Calculated properties

At the BLYP+D3(BJ) level, BeCd3S4 (space group P-43m) (under biaxial strain of +1% in the (001) plane, other dimensions fixed) shows a lowest optical phonon frequency at Γ (imaginary shown as negative) of 53.08 cm-1, a mean electronic dielectric constant ε∞ of 5.996, a n_avg (long-wavelength limit, mean over directions) of 2.449 and a Δn (ne − no) of -0.007.

According to rVV10, ordered WS1.5Te0.5 (space group P3m1) (uniaxial [11-20] strain of +2%, laterally clamped) has a lowest optical phonon frequency at Γ (imaginary shown as negative) of 21.71 cm-1.

At the r²SCAN level, AlBN2 (space group P-4m2) (under biaxial strain of +1% in the (001) plane) shows a lowest optical phonon frequency at Γ (imaginary shown as negative) of 254.7 cm-1, a direction-averaged lattice contribution to the thermal conductivity at 300 K of 101.5 W/mK, a basal-plane (⊥ c) lattice thermal conductivity at T = 300 K of 116.4 W/mK, a c-axis lattice thermal conductivity at 300 K of 71.62 W/mK and an average lattice thermal conductivity of the isotopically pure crystal at 300 K of 104.4 W/mK.

At the GGA-PBEsol level, WO3 (space group P21/c) shows a lowest optical phonon frequency at Γ (imaginary shown as negative) of 15.15 cm-1.